First-principles data

formula	symmetry	system	method	remark	result
orthorhombic Co3 In2 Ni1 Sc4	Amm2, orthorhombic	-	r²SCAN	-	atomic volume 17.3 Å³/atom
cubic In1 S4 Ti2	Fd-3m, cubic	double counting: fixed, bands: pbesol, kelvin: 600	PBEsol+DMFT at 600 K with a fixed double counting	-	smaller of the magnetic-ion shares of the valence and conduction band edge states in DMFT, taken as 0 when no gap exists or a wide band sets it 0.00 %
triclinic In2 Mo1 Ru1 Se6	P1, triclinic	-	r2SCAN+rVV10	-	mass density 6.11 g/cm3; energy above the convex hull of competing phases 61 meV atom⁻¹; cohesive energy 4.01 eV atom⁻¹
tetragonal Br1 F2 V1	I41/amd, tetragonal	-	a test of r2SCAN+U's magnetic order (no splitting calculated)	not an altermagnet	HSE06 mean altermagnetic band splitting 0.000 eV
monoclinic Cd1 H6 O12 Pb3 Zn2	P21/c, monoclinic	-	r2SCAN+rVV10	-	formation energy from the elements -1.21 eV atom⁻¹
triclinic Ga2 Mg1 O6 Si1	P-1, triclinic	-	r²SCAN	-	magnetization M 0.00 Bohr magnetons per atom
TiRh3Bi12	R-3	double counting: fixed, bands: r2scan, kelvin: 600	r2SCAN+DMFT at 600 K with a fixed double counting	-	smaller of the magnetic-ion shares of the valence and conduction band edge states in DMFT, taken as 0 when no gap exists or a wide band sets it 0.00 %
orthorhombic Al2 Mg1 N4 Si1 (010)	Pmn21, orthorhombic	-	r2SCAN+rVV10	-	ionization potential (IP) 5.07 eV
cubic Co12 Pt1 Rh3	Im-3m, cubic	-	r²SCAN	-	bulk modulus 209 GPa
triclinic C2 Nb7	P-1, triclinic	-	r²SCAN	-	atomic volume 15.5 Å³/atom
Ni2TeS2	Pmn21	-	r2SCAN+rVV10	-	calculated smallest direct band-gap energy Eg,dir 0.44 eV
monoclinic As4 Ba3 Cu1 La1	Pc, monoclinic	-	r²SCAN	-	atomic volume 31.7 Å³/atom
triclinic Cu5 S4 Y1	P-1, triclinic	-	r2SCAN+rVV10	-	atomic volume 16.5 Å³/atom
Sn3Ge	P-4m2	-	r²SCAN	-	bulk modulus 48 GPa
tetragonal Ag1 Cl12 Cs4 Sb2	P4/mmm, tetragonal	-	HSEsol	-	mass density 3.80 g/cm3; energy above the convex hull of competing phases 17 meV atom⁻¹
trigonal Bi1 Cl6 Cs1 Mn1	P312, trigonal	-	r2SCAN+U+rVV10	-	calculated smallest direct band-gap energy Eg,dir 4.14 eV
Cr3SiP2	Pnma	compare: mixture	RPBE against the same mixture	-	E_RPBE(compound) − E_RPBE(competing-phase mixture) 54 meV atom⁻¹
tetragonal In1 Mn1 O5 Y1	P4/nmm, tetragonal	-	r2SCAN+U	the magnetic order is undecided	magnetization M 0.00 Bohr magnetons per atom
cubic H1 Pd1	Fm-3m, cubic	-	r2SCAN+rVV10	-	relative energy of the zinc-blende phase -38 meV atom⁻¹
monoclinic Ca3 Nb1 O5	P21/c, monoclinic	spin-unpolarized	r²SCAN	-	atomic volume 13.0 Å³/atom
monoclinic Mo2 O5	C2/c, monoclinic	-	r2SCAN+U	-	atomic volume 15.1 Å³/atom
tetragonal Al1 Cr1 V1	I4mm, tetragonal	u: 6.3, j: 0.76, double counting: fixed, bands: r2scan, kelvin: 600	r2SCAN+DMFT at 600 K with U = 6.3 eV, J = 0.76 eV and a fixed double counting, paramagnetic	-	charge gap of the paramagnetic DMFT solution 0.0 eV; largest dynamically screened local magnetic moment along a single axis in the paramagnetic phase (DMFT) 0.38 μ_B; highest DMFT-calculated instantaneous local moment along the quantization axis 2.07 μ_B
monoclinic Fe4 O7 Pb1	C2/c, monoclinic	-	HSE	-	formation energy from the elements -1.62 eV atom⁻¹
monoclinic Mg2 Mn1 N4 W1	P21, monoclinic	-	r²SCAN	-	mass density 5.54 g/cm3; energy above the convex hull of competing phases 49 meV atom⁻¹; cohesive energy 5.14 eV atom⁻¹